Simulation summary

Q: What does r2SCAN + spin-orbit coupling give for WSe2 in P-6m2?
A: The valence spin splitting is 490 meV and the conduction spin splitting is 190 meV.

Q: What does r2SCAN + spin-orbit coupling give for Sr4SBr6 in P42/nmc?
A: The valence spin splitting is 0.00 meV, the valence spin splitting coefficient α is 0.00 eV Å, the conduction spin splitting is 0.00 meV and the conduction spin splitting coefficient α is 0.00 eV Å.

Task: estimate the r2SCAN + spin-orbit coupling result for C16H13NO3S2 in P21.
Answer: valence spin splitting 0.00 meV and conduction spin splitting 0.00 meV

Task: estimate the r2SCAN + spin-orbit coupling result for RbAgPb2Br6 in R3.
Answer: valence spin splitting 21 meV, valence spin splitting coefficient α 0.32 eV Å, conduction spin splitting 310 meV and conduction spin splitting coefficient α 1.6 eV Å

Task: estimate the r2SCAN + spin-orbit coupling result for K6MgS4 in P63mc.
Answer: valence spin splitting 5 meV, valence spin splitting coefficient α 0.05 eV Å and conduction spin splitting 0.00 meV

Q: What does r2SCAN + spin-orbit coupling give for C13H10ClNO2 in P-1?
A: The valence spin splitting is 0.00 meV, the valence spin splitting coefficient α is 0.00 eV Å, the conduction spin splitting is 0.00 meV and the conduction spin splitting coefficient α is 0.00 eV Å.

Q: What does r2SCAN + spin-orbit coupling give for C13H17NO4S in P21?
A: The valence spin splitting is 0.00 meV and the conduction spin splitting is 0.00 meV.

Task: estimate the r2SCAN + spin-orbit coupling result for C10H8CdN2O2S2 in P21/c.
Answer: valence spin splitting 0.00 meV, valence spin splitting coefficient α 0.00 eV Å, conduction spin splitting 0.00 meV and conduction spin splitting coefficient α 0.00 eV Å

Task: estimate the r2SCAN + spin-orbit coupling result for Fr2KInF6 in Fm-3m.
Answer: valence spin splitting 0.00 meV, valence spin splitting coefficient α 0.00 eV Å, conduction spin splitting 0.00 meV and conduction spin splitting coefficient α 0.00 eV Å

Q: What does r2SCAN + spin-orbit coupling give for Si2H2S3 in P-421c?
A: The valence spin splitting is 0.00 meV and the conduction spin splitting is 0.00 meV.

Task: estimate the r2SCAN + spin-orbit coupling result for Ba3In2(PO4)4 in P21/c.
Answer: valence spin splitting 0.00 meV, valence spin splitting coefficient α 0.00 eV Å, conduction spin splitting 0.00 meV and conduction spin splitting coefficient α 0.00 eV Å

Task: estimate the r2SCAN + spin-orbit coupling result for hexagonal CsMgPO4·6H2O.
Answer: valence spin splitting 1 meV and conduction spin splitting 0.00 meV

Task: estimate the r2SCAN + spin-orbit coupling result for Ac(OH)2Br in P21/m.
Answer: valence spin splitting 0.00 meV, valence spin splitting coefficient α 0.00 eV Å, conduction spin splitting 0.00 meV and conduction spin splitting coefficient α 0.00 eV Å

Task: estimate the r2SCAN + spin-orbit coupling result for Y2MoO6 in I41/acd.
Answer: valence spin splitting 0.00 meV, valence spin splitting coefficient α 0.00 eV Å, conduction spin splitting 0.00 meV and conduction spin splitting coefficient α 0.00 eV Å

Task: estimate the r2SCAN + spin-orbit coupling result for C9H4Ag2N2O3 in C2/c.
Answer: valence spin splitting 0.00 meV, valence spin splitting coefficient α 0.00 eV Å, conduction spin splitting 0.00 meV and conduction spin splitting coefficient α 0.00 eV Å

Task: estimate the r2SCAN + spin-orbit coupling result for C8H6ClNO in P21/c.
Answer: valence spin splitting 0.00 meV, valence spin splitting coefficient α 0.00 eV Å, conduction spin splitting 0.00 meV and conduction spin splitting coefficient α 0.00 eV Å